DFT results

According to r2SCANh, Mg3MnTe4 [P-3m1] has a largest atomic moment of 4.55 μB and a magnetisation of 0.00 T.

At the r2SCAN+U level, KCuMg₃V₃O₁₂ [No. 15] shows a shear modulus of 46.1 GPa and a Young's modulus of 121 GPa.

According to Meep, on r2SCAN with the gap of G0W0 from r2SCAN, La₂MgO₄ [No. 64] (gap: G0W0, wavelength: 193, period: 100, width: 30, height: 150) has a wire-grid extinction ratio at 193 nm of 0.9 dB and a wire-grid transmittance at 193 nm of 90 %.

Measurements on La2Hf2O7 (Fd-3m) find a band gap of 5.6 eV (film, photoconductivity). At the HSE06 level, pyrochlore La₂Hf₂O₇ shows a computed band gap of 5.98 eV.

According to HSE06, SiTe [No. 160] has a computed least direct gap of 0.40 eV.

According to HSE06, BaSiTeO₆ [No. 149] has a net moment of 0.00 μB per atom.

At the r2SCAN+rVV10 level, the (0 1 0) facet of Cd₃AsCl₃ [No. 62] (remark: perhaps lowered by a distortion) shows a surface energy of 0.44 J/m².

At the r2SCAN+U level, quadruple perovskite SmCu₃Fe₄O₁₂ shows a shear modulus of 103 GPa and a Young's modulus of 266 GPa.

According to r²SCAN, the (1 1 0) facet of Na₄SnO₄ [No. 2] has a surface energy of 0.59 J/m².

At the r2SCAN+rVV10 level, AgIn₅S₈ [No. 216] shows a net moment of 0.00 μB per atom.

According to HSE06, ordered SrSe₀.₅S₀.₅ [No. 166] has an energy of formation of -2.29 eV per atom.

According to Meep, on PBEsol, HoFeC₂ [No. 38] (gap: HSE06, wavelength: 193, period: 100, width: 30, height: 150) has a wire-grid extinction ratio at 193 nm of 25.3 dB and a wire-grid transmittance at 193 nm of 28 %.